Computed values

[DFT (r2SCAN)] 4H-SiC in P63mc, hexagonal, complex formed by a Cl dopant on a C site and an As dopant on a Si site, 4H polytype, charge -1, C1 but nearly Cs symmetry, atom: the defect's Cl, with 3 Si as neighbours: on-site force constant along the stiffest axis (all other atoms fixed) = 13.7 eV/Å², middle eigenvalue of the on-site force-constant matrix with all other atoms held fixed = 7.88 eV/Å², self-force constant along the softest principal axis with the rest of the lattice frozen = 7.04 eV/Å²